Calculated properties

crystal  space group  method  theoretical maximum solar cell efficiency for a film 50 nm thick [%]  refractive-index anisotropy at 589 nm  refractive index at 589 nm  calculated offset of the absorption edge above Eg [eV]
KNa₃BaP₂  R3m  an independent-particle absorption spectrum (r2SCAN+rVV10, shifted to HSE06's gap)  16.5  0.108  3.30  0.10